Simulation summary

- monoclinic hafnia (No. 14), substitutional C on the O site (C(O)), charge +4, at a 3-fold site of O, C1 symmetry, local vibrational mode: the 3rd highest of 3: r2SCAN (remark: its lab check passed, but had no case like this; may lie within the host's longitudinal optical band) change in harmonic wavenumber when the defect's carbon-12 atom is replaced by carbon-13 -4.4 cm⁻¹